First-principles data

At the SCAN+rVV10 level, monoclinic Cd$_6$TeSe$_5$ (Cm, #8) shows a computed band gap of 0.60 eV.
At the DFT-PBEsol level, tetragonal Cs$_4$KCuO$_2$Te (P4/mmm, #123) shows an elastic constant C$_{33}$ of 42.09 GPa, an elastic constant C$_{44}$ of 4.88 GPa, a Poisson's ratio (Hill) of 0.336, an aggregate compressional wave velocity V$_P$ of 2.684 km s⁻¹, a transverse sound velocity v$_t$ of the polycrystalline aggregate of 1.333 km s⁻¹ and a θ$_D$ from elastic constants of 136.6 K.
At the DFT-r2SCAN level, orthorhombic SnSb$_2$As (Pmm2, #25) (remark: doubtful: the cell and its end members may not have kept one structure) shows a ΔH$_{mix}$ relative to SnSb$_3$ (Pmm2) and SnAs$_3$ (Pmm2) of 8.257 meV/atom.
According to DFT-r2SCAN, rhombohedral Sb$_3$Te$_2$ (R$\bar{3}$m, #166) has a lowest ω$_{opt}$(Γ) (< 0 if imaginary) of 30.86 1/cm.
According to DFT-r2SCAN, Ti4Ga3Hg (I4/mmm) has a formation energy from the elements of -0.40 eV atom⁻¹.
At the WC level, cubic Sr$_2$AuP (Fm$\bar{3}$m, #225) shows a formation energy from the elements of -0.95 eV atom⁻¹.
At the PET-OMat-S (machine-learned potential) level, LiTaTe2 (P63/mmc) shows a lowest ω$_{opt}$(Γ) (< 0 if imaginary) of 34.22 1/cm.
At the DFT-r2SCAN level, NaK3S2 (P-4m2) shows a hole conductivity effective mass (directional harmonic mean) of 3.409 m₀.